Computed values

| Crystal | Case | Functional | In-Cl distance (center to ligand) [Å] | In-N distance (center to ligand) [Å] | Cl-In-Cl angle [degrees] | Smallest Cl-In-N angle [degrees] | Largest Cl-In-N angle [degrees] | N-In-N angle [degrees] |
|---|---|---|---|---|---|---|---|---|
| gaseous InCl2(iPr-amd) | name: dichloro(N,N'-diisopropylacetamidinato)indium | ωB97X-D3(BJ) | 2.320 | 2.152 | 116 | 116 | 118 | 62 |